First-principles data

crystal & symmetry & theory & electron effective mass [m0] \\
\hline
BaBi$_2$S$_2$O$_4$ & C2, No. 5 & PBEsol+D3(BJ) & 0.25 \\
CsRbK$_2$OI$_2$ & I4mm, No. 107 & LDA & 0.31 \\
Cd₄Sb₃AsBr₄ & Cm & HSE06+D3(BJ) & 0.19 \\
Hf$_3$Si$_3$N$_8$ & R$\bar{3}$m, No. 166 & HISS+SOC & 0.49 \\